Calculated properties

compound & symmetry & theory & intraband plasma frequency [eV] & Fermi velocity vF (rms) [×10⁵ m/s] & ρ·λ [×10⁻¹⁶ Ω m²] \\
\hline
W2Sc & No. 227 & DFT (r2SCAN) & 5.25 & 4.36 & 8.33 \\